{"formula": "Ge2OF2", "sg": "P4_2/nmc", "xc": "SevenNet-l3i5 (machine-learned potential)", "remark": "doubtful: it relaxed to a cell whose proportions differ from the given one's by over 8%", "lowest optical phonon at the zone centre (negative if imaginary) [cm⁻¹]": 30.62}
{"formula": "CoZr2Si3", "sg": "P6_3/mmc", "xc": "HSE", "lowest optical phonon at the zone centre (negative if imaginary) [cm⁻¹]": 124.5}
{"formula": "CuCsBr2", "sg": "P4/nmm", "xc": "r²SCAN", "lowest optical phonon at the zone centre (negative if imaginary) [cm⁻¹]": -46.80}
{"formula": "Hg3SnSe2Te2", "sg": "Cmm2", "xc": "PET-MAD-S 1.6+D3(BJ) (machine-learned potential)", "lowest optical phonon at the zone centre (negative if imaginary) [cm⁻¹]": 14.65}
{"formula": "Mg2Ni", "sg": "I4/mcm", "xc": "PET-OMat-S (machine-learned potential)", "lowest optical phonon at the zone centre (negative if imaginary) [cm⁻¹]": 57.10}
{"formula": "FePd6Cu", "sg": "P4/mmm", "xc": "r²SCAN", "lowest optical phonon at the zone centre (negative if imaginary) [cm⁻¹]": 98.70}
{"formula": "Ga2CuNiZn4", "sg": "P4/mmm", "xc": "PET-OMat-S (machine-learned potential)", "lowest optical phonon at the zone centre (negative if imaginary) [cm⁻¹]": -67.13}
{"formula": "Ca4N2HCl", "sg": "R-3m", "xc": "PET-OMAD-S (machine-learned potential)", "lowest optical phonon at the zone centre (negative if imaginary) [cm⁻¹]": 72.01}
{"formula": "InSe", "case": "sheet", "xc": "DFT-LDA", "lowest optical phonon at the zone centre (negative if imaginary) [cm⁻¹]": 37.46}
{"formula": "CdMgS2", "sg": "P3m1", "case": "lattice fixed to that of MgZnS2", "xc": "GGA-PBEsol", "lowest optical phonon at the zone centre (negative if imaginary) [cm⁻¹]": 27.40}
{"formula": "In2Se3S2", "sg": "Cm", "xc": "PET-OMAD-S (machine-learned potential)", "lowest optical phonon at the zone centre (negative if imaginary) [cm⁻¹]": 57.06}
{"formula": "PtCaO3", "sg": "P6_3mc", "xc": "GGA-PBEsol", "lowest optical phonon at the zone centre (negative if imaginary) [cm⁻¹]": -186.7, "mean electronic relative permittivity": 4.848, "long-wavelength refractive index (mean over directions)": 2.202}
{"formula": "TbMg4La3", "sg": "P4/mmm", "xc": "SevenNet-l3i5 (machine-learned potential)", "lowest optical phonon at the zone centre (negative if imaginary) [cm⁻¹]": 39.73}
{"formula": "PbPr2Sc2O7", "sg": "I4/mmm", "xc": "MACE-MPA-0 (machine-learned potential)", "lowest optical phonon at the zone centre (negative if imaginary) [cm⁻¹]": -116.7}
{"formula": "Pt8Hf", "sg": "I4/mmm", "xc": "MACE-MPA-0 (machine-learned potential)", "lowest optical phonon at the zone centre (negative if imaginary) [cm⁻¹]": 74.14}
{"formula": "MoTi4C2N3", "sg": "R3m", "xc": "PET-OMat-S (machine-learned potential)", "lowest optical phonon at the zone centre (negative if imaginary) [cm⁻¹]": 107.8}